Computed values

With r2SCAN, we obtain for As substituting for Sb in Cu3SbSe4 in I-42m (1 in 4) an a of 5.639 angstrom, a lattice constant c of 11.24 angstrom, a mean dopant–neighbour distance over the 4 closest atoms of 2.484 angstrom and a relative variation of the volume per atom of -1.347 %.
With LDA, we obtain for a neutral native Ir interstitial (Ir$_{i}$) in trigonal BaScIrO$_{6}$ in P312, trigonal (cell size N$_{atoms}$ = 27) an electronic DOS in a window of about ±0.4 eV centered on the Fermi energy of 0.470 states/eV per atom, a spin polarization near E$_{F}$ of -2.58 %, a M$_{tot}$ per cell of 8.178 Bohr magnetons and a maximum spin magnetic moment on a single atom of 1.398 Bohr magnetons.
Calculations on an O atom occupying a N lattice site (O$_{N}$) in tetragonal LaRh$_{2}$B$_{2}$N in I4/mmm, tetragonal (1 of 5 replaced) with PBEsol yield an electronic DOS in a window of about ±0.4 eV centered on the Fermi energy of 0.191 states/eV per atom.
Calculations on rhombohedral Ga$_{2}$Al$_{2}$NP$_{3}$ in R3m, rhombohedral with PBEsol (remark: without LO-TO splitting) yield a highest-frequency Γ mode without LO–TO splitting of 669 cm^-1.
Calculations on a (010)-oriented surface of monoclinic Pd$_{4}$AuIn in C2/m, monoclinic (t$_{film}$ = 3.9 Å) with HSE06 (remark: doubtful: it includes the strain energy of another functional's geometry) yield an E$_{surf}$ of 1.40 J/m2.
Calculations on a (001)-oriented surface of orthorhombic BaCdS$_{2}$ in Pnma, orthorhombic (t$_{film}$ = 13.8 Å) with PBEsol yield a nearest-neighbor distance averaged over all atoms of 2.631 angstrom, a z$_{max}$ − z$_{min}$ of the slab's atomic positions of 13.00 angstrom and a smallest interatomic separation of 2.445 angstrom.
Calculations on a Ba atom occupying a K lattice site (Ba$_{K}$) in rhombohedral KInH in R-3m, rhombohedral (1 of 8 replaced) with PBEsol yield a calculated HOMO-LUMO energy gap ΔE$_{HL}$ of 0.000 eV.
With r2SCAN+SOC, we obtain for a (010)-oriented surface of orthorhombic Pd$_{8}$Ga$_{2}$Ge in Immm, orthorhombic (t$_{film}$ = 10.5 Å) (remark: doubtful: it includes the strain energy of another functional's geometry) an E$_{surf}$ of 1.40 J/m2.
With HSEsol+SOC, we obtain for a (110)-oriented surface of tetragonal Zr$_{2}$AuAg in P4/mmm, tetragonal (t$_{film}$ = 4.3 Å) (remark: doubtful: it includes the strain energy of another functional's geometry) an E$_{surf}$ of 1.58 J/m2.
With r2SCAN, we obtain for triclinic Cs$_{2}$Rb$_{2}$K$_{4}$PdPt$_{3}$Te$_{8}$ in P1, triclinic (remark: doubtful) a directionally averaged hole effective mass (harmonic mean) of 1.093 m₀.
Calculations on a Pt atom occupying an Al lattice site (Pt$_{Al}$) in chalcopyrite CuAlS$_{2}$ (1 of 8 replaced) with r2SCAN+D3(BJ)-ATM (remark: doubtful: the moment doesn't fit the electron count, so bands are partly filled on this k-mesh) yield a M$_{tot}$ per cell of 1.667 Bohr magnetons and a maximum spin magnetic moment on a single atom of 0.506 Bohr magnetons.
With DD-RSH-CAM, we obtain for a neutral native Cd interstitial (Cd$_{i}$) in monoclinic Mg$_{2}$CdZn$_{3}$O$_{6}$ in Pm, monoclinic (cell size N$_{atoms}$ = 24) (remark: doubtful) a calculated max. energy gap near E$_{F}$ of 2.063 eV.